Calculated properties

At the LDA on r2SCAN+rVV10 geometries level, an M-phase (P21/c) HfO2 (-111) film with 6 layers of metal ions and vacuum on both sides (clean film with 1 Ba on the Hf sublattice and 1 O vacancy per cell (A = 44 Å²), Ba in the second-outermost cation layer) (remark: not checked against measurements) shows a solution energy (taking up rock-salt BaO and giving off monoclinic HfO2) of 1.431 eV per Ba and a change in the vacuum level difference across the slab relative to the undoped slab (surface closer to the dopants minus surface farther away) of -0.55 eV.

According to rev-vdW-DF2, the F-transfer step from adsorbed SiHF2 to the Rh(111) surface, SiHF2* → SiHF* + F* has a breaking Si-F bond distance at the TS of 2.48 Å, an abs(ν_imag) at the TS, rigid slab of 180 cm⁻¹, a net adsorbate charge at the transition state from Bader analysis of 0.06 e and a ΔE_ZPE‡ for the forward reaction of -0.05 eV.

At the r²SCAN level, a Zn atom (bonded to 4 O; 3.19 Å from the defect) at interstitial H (charge -1; as H on metal; nearest metals Zn at 1.7 Å, In at 1.9 Å, Zn at 2.3 Å, Zn at 2.9 Å and Ga at 3.1 Å) in amorphous In-Ga-Zn oxide (In:Ga:Zn = 1:1:2) (remark: such values missed their lab check; a learned potential made the glass; usually not the lowest form at this charge; includes a lasting rearrangement of the glass) shows a ⁶⁷Zn NMR quadrupolar coupling parameter C_Q of 25.6 MHz and a quadrupolar asymmetry of 0.58.

According to r2SCAN+rVV10//rev-vdW-DF2, SiCl2OC(CH3)(CHC(CH3)(O))* → acac* + SiCl2* on Ni/Si-terminated NiSi(111) (acac: acetylacetonate) (remark: not checked against measurements; the surface itself rearranges) has a surface reaction energy ΔE, each adsorbate in its own cell of 0.20 eV.

At the r2SCAN with semicore states level, an O atom (bonded to 2 In and 2 Ga at 1.86 to 2.52 Å) in amorphous In-Ga-Zn-O (In:Ga:Zn = 3:1:2) (non-defective cell, melt-quench realization 3) (remark: such values missed their lab check; a learned potential made the glass) shows a ¹⁷O quadrupole coupling constant (C_Q) of 3.73 MHz.

At the ωB97M-V/SMD//B3LYP-D4 level, neutral Ga–Sb bond hydrolysis in Ga(OH)2(H2O)–SbH2 (GaSb cluster model) in water (hydrolysis in pure water, 3 additional explicit water molecules) (remark: this method missed its lab check; the metal has fewer neighbors than in many solids, so may react far more easily than its film; the metal may hold too few waters; ωB97M-V's barriers on metals are below measured ones) shows an overall free-energy barrier ΔG‡ (25 °C, largest climb from the reactants or any earlier minimum) of 103.8 kJ/mol and a lg(k/s⁻¹) per bond from Eyring theory in pure H2O at 25 °C of -5.4.

According to r2SCAN ΔSCF on r2SCAN+rVV10 geometries, a Si atom (in a molecule with no bond to the surface; bonded to 3 O and C) of intact adsorbed (3-aminopropyl)triethoxysilane on amorphous SiO2 with 4.1 Si-CH3 groups/nm² (adsorbate coverage of 0.69 per nm²) (remark: its lab check passed, but had no case like this; one small patch, and a learned potential made the glass) has a Si 2p3/2 core-level binding energy (CLBE, from the surface's pre-adsorption vacuum level, aligned to one measured peak) of 106.41 eV, a Si 2p3/2 binding energy shift relative to the substrate peak of -1.68 eV, a ΔBE_initial(Si 2p3/2) vs. substrate peak of -1.51 eV and a final-state component of the Si 2p3/2 CLS (referenced to the substrate line) of -0.17 eV.

At the ωB97M-V//ωB97X-D3(BJ) level, the gas-phase ion-pair formation e⁻ + HfCp2(OMe)2 → HfCp(OMe)2⁺ + Cp⁻ + e⁻ (remark: not checked against measurements) shows a minimum energy thermochemically required for the reaction at 0 K of 7.54 eV.

At the ωB97M-V/SMD//B3LYP-D4 level, H3PO4 attack on a SiF3-OSiH3 cluster representing SiO2 with Si–O bond rupture in aqueous medium (3 added explicit waters, c(etchant) = 1 mol/L, associative path instead of the lowest path located) (remark: this method missed its lab check; rough, as a constrained structure stands in for a saddle) shows an overall free-energy barrier ΔG‡ (25 °C, largest climb from the reactants or any earlier minimum) of 51.3 kJ/mol.

At the ωB97M-V//ωB97X-D3(BJ) level, the dissociative (e,2e) reaction of gas-phase CrI leading to I⁺ and atomic Cr (remark: not checked against measurements; includes a large, rough spin-orbit shift) shows a minimum energy thermochemically required for the reaction at 0 K of 12.97 eV.

According to ωB97M-V//r2SCAN+rVV10, the reaction Hf* + 4 F* + 4 Hhfac(g) → Hf vacancy + Hf(hfac)4(g) + 4 HF(g) at a top Hf atom (originally bonded to 5 F and 1 O) on amorphous HfO2 with 6.7 F per nm² (1.19 nm² cell) (remark: r2SCAN+rVV10 missed its lab check on which materials etch; one patch of a glass that a learned potential made; the surface is metastable, as it has a lower form) has a net reaction energy per atom removed of 3.51 eV.

At the rev-vdW-DF2//r2SCAN+rVV10 level, the reaction H* + H* → H2(g) (recombinative desorption) at neighbouring atoms of two dimers in one row (Si-H and Si-H) on otherwise clean Si(001)-(2×1) with the first atom dimerised to one Ga atom (2.36 nm² surface cell) (remark: r2SCAN+rVV10 missed its lab check on barriers; a bare dimer is flat rather than buckled in some state) shows a barrier height of 1.98 eV and a reverse barrier from the adsorbed products of 0.02 eV.

At the r2SCAN+rVV10 level, the ligand transfer O* + SF4 → O-SF3* + F*, which hands F to a top W atom (originally bonded to 5 O) on bare monoclinic WO3(001) (1.08 nm² cell) shows a r(F–W) for the newly formed bond, product of 1.93 Å and a r(S–O) for the newly formed bond, product of 1.83 Å.

According to r2SCAN + defect scattering theory, a vacancy on the Si sublattice (V_Si) in orthorhombic titanium disilicide (TiSi2) in Cmcm, no. 63 (Si 4c site with nearest-neighbor Si at 2.38 Å) (remark: not checked against measurements) has a Tr(Δρ0)/(3c) (c → 0) of 41.8 μΩ cm per at.%, a Δρ0,a/c in the dilute limit of 30.9 μΩ cm per at.%, a Δρ0,b/c in the dilute limit of 69.5 μΩ cm per at.% and a Δρ0,c per at.% in the dilute limit of 25.0 μΩ cm per at.%.

At the r2SCAN+rVV10 level, the band of the twist of SiH2 bonded to two Si (mixed with the motion of the slab's own bonds; one mode per cell) at the reacting site before the step SiH2* → Si* + H2(g) (bridging the two atoms of one dimer (Si and Si)) on otherwise unpassivated Si(001)-2×1 surface (cell area 2.4 nm²) (remark: not checked against measurements; this method's intensities are noisy on Si and Ge, and weak ones by twofold or more) shows an absolute IR intensity A per cell (E-field perpendicular to the surface) of 0.0 km/mol.

At the GGA-PBEsol level, the layered Ruddlesden-Popper perovskite Sr2TiO4 (SG I4/mmm, stress = 0, ideal RP axes a ≤ b) (remark: the same calculation in r2SCAN+rVV10 missed its lab check) shows a soft-mode frequency along the a axis of 125 cm⁻¹, a frequency of the soft mode polarized along b of 125 cm⁻¹, a wavenumber of the soft transverse optical phonon polarised along c of 212 cm⁻¹, a soft-mode share of the a-axis lattice permittivity of 0.80, a soft-mode share of the b-axis lattice permittivity of 0.80 and a soft-mode fraction of the ionic dielectric constant along c of 0.32.